Computed values

When Sc4FeCoSi2Ge2 (Cm) is calculated with HSE12s, the theoretical bandgap energy is 0.0 eV.
We ran r2SCAN meta-GGA on substitutional titanium on the niobium site (Ti_Nb) in NbCoAl intermetallic (I4mm) (1 in 9) and found that its substitution energy E_sub is -0.3 eV.
When a neutral vacancy on the calcium sublattice (V_Ca) in CaIr2SiGe (P4/nmm) (30-atom cell, from the pure elements) is calculated with HSE06 hybrid DFT (remark: doubtful: it includes the strain energy of another functional's geometry), the formation energy E_f is 3.5 eV.
When a neutral bismuth-on-tellurium antisite (Bi_Te) in indium bismuth telluride In5Bi2Te (Fmm2) (32-atom cell) is calculated with r2SCAN+D3(BJ), the density of states within about 0.4 eV of the Fermi energy is 0.403 states/eV per atom.